Computed values

With HSE06, we obtain for N substituting for the Si of a Si dangling bond with three C back-bonds near the interface of Al$_{2}$O$_{3}$ on 4H-SiC(0001) (distance from interface 1 0.9 Å, within 4H-SiC, (0001) Si-face in contact with Al$_{2}$O$_{3}$) (remark: one site in one model) a length of the N atom's shortest bond, to C (charge state 0) of 1.565 Å.